First-principles data

Crystal, Symmetry, Case, Theory, N(E) within ~0.2 eV of EF [states/eV per atom], Spin polarization near EF [%], Largest local magnetic moment (spin contribution) [Bohr magnetons]
trigonal Ir2SrO6, P-31m, under +1.8% shear between [11-20] and [1-100], BLYP, 0.871, 2.34, 0.175